Mg3Y3IrCuZn in P3; DFT (PBEsol); near-Fermi-level density of states (DOS, window half-width ≈ 0.4 eV) 0.779 states/eV per atom
Chevrel phase CaMo6S8, Cl on the S site (Cl_{S}) (next to 1 Ca and 3 Mo), 1 in 16; r²SCAN+SOC; near-Fermi-level density of states (DOS, window half-width ≈ 0.4 eV) 0.459 states/eV per atom